1. RuAuP (F-43m): MS1 DOS near E_F (about ±0.2 eV) 0.521 states/eV per atom, average electron speed at the Fermi level 4.463 10⁵ m/s